{"compound": "antipolar Pbca phase of HfO₂ with Mg and Nb substituted on 6.25% and 12.5% of the cation sites, respectively", "system": "fully relaxed, single Hf₂₆Nb₄Mg₂O₆₄ SQS", "method": "HSE06 on r²SCAN+rVV10 geometries", "remark": "not checked against measurements", "relative energy with respect to the ferroelectric Pca2_1 phase [meV per formula unit]": -5.5}
{"compound": "thermal ALD of Rh on Rh(100) using sequential pulses of CpRh(C2H4)2, O₂ and H₂", "system": "doses: 10 Pa for 2 s then 100 Pa for 10 s then 100 Pa for 10 s, with 5 s purges", "method": "a mean-field microkinetic model on r²SCAN+rVV10//rev-vdW-DF2 (worse than guessing on published processes)", "remark": "this model missed its lab check; the precursor already loosens a ligand as it lands; the model has no sink for the precursor's carbon, so any that stays limits growth; saturation is unsure, as dense layers rebuild the surface; self-limited growth; not yet steady", "net GPC (Rh, 100 °C) [atoms/nm²]": 0.67}